Computed values

## PtCu5 in #123
BEEF-vdW results
calculated band gap: 0.00 eV

## La4Au3Li in #25
DFT-PBEsol results
remark: without LO-TO splitting
top optical phonon: 345 cm-1

## Co2Sn in #194
LAK results
density of states within about 0.2 eV of the Fermi level: 0.875 states/eV per atom
spin polarisation near the Fermi level: -75.68 %
largest spin moment on one atom: 1.926 μB

## Hf2Zr2N3 in #160, under uniaxial strain of -0.8% in the [0001] direction
DFT-PBEsol results
volume: 13.2 Å³/atom

## stibnite-type bismuth trisulfide, under uniaxial strain of -2% in the [001] direction
r2SCAN+D3(BJ) results
calculated band gap: 1.61 eV
observed: unstrained Bi2S3 (orthorhombic, Pnma): band gap 1.3 eV

## Al2SeSCl2 in #6, [010] axis strained by +2.4%, remaining dimensions unchanged
DFT (LDA) results
calculated band gap: 3.18 eV

## Sc5Ga4 in C2/m
DFT-HSE06 results
energy of formation: -0.57 eV/atom

## MgMnSn2O6 in #146
SevenNet-l3i5 (machine-learned potential) results
elastic constant C44: 48.81 GPa
Poisson's ratio (Hill average): 0.317
longitudinal speed of sound in a polycrystal: 6.186 km/s
transverse speed of sound in a polycrystal: 3.203 km/s
elastic Debye temperature: 464.4 K

## LaRuZn4 in #216
PET-OMAD-S (machine-learned potential) results
longitudinal speed of sound in a polycrystal: 4.080 km/s
transverse speed of sound in a polycrystal: 1.750 km/s
elastic Debye temperature: 232.7 K

## Mg2HfGeO6 in #146, under uniaxial strain of +3.6% in the [0001] direction
SCAN results
hole mass (harmonic mean over directions): 1.498 m_e

## Al5NPSb3 in #8
DFT-r2SCAN results
lattice constant a: 21.34 Å
lattice constant b: 3.983 Å
lattice constant c: 5.488 Å
density: 4.014 g/cm³
mean distance to the nearest neighbour: 2.307 Å
β of the conventional cell: 104.8 °

## CuPTe3 in P42/mnm, -2.25% biaxial strain in the (001) plane
DFT-r2SCAN results
density of states within about 0.4 eV of the Fermi level: 0.424 states/eV per atom
energy relative to the unstrained cell: 6.615 meV/atom
mean in-plane stress, positive in tension: -1.673 GPa

## Ni2CuSn4 in R-3m
DFT-r2SCAN results
energy of formation: -0.12 eV/atom

## h-BN in P63/mmc, -4.5% biaxial strain in the (0001) plane
MS2 results
remark: doubtful
hole mass (harmonic mean over directions): 0.943 m_e

## MgSc3Pt2 in #123
DFT-HSE06 results
remark: doubtful: it includes the strain energy of another functional's geometry
energy of formation: -0.98 eV/atom

## Mg3Y3RhCuZn in #190
DFT-r2SCAN results
density of states within about 0.4 eV of the Fermi level: 0.680 states/eV per atom